Calculated properties

A 2D sheet of GaB3N2P2 (uniaxial strain ε_yy = -2%, y in-plane and ⊥ shortest lattice vector) was studied in GW (G0W0@r2SCAN) (remark: doubtful: the cell may not be fully relaxed), where its calculated E_g equals 3.29 eV.